Computed values

Task: estimate the PET-OMat-S (machine-learned potential) result for Sn2V2CGe3 in Pmm2.
Answer: ΔEf 0.52 eV/atom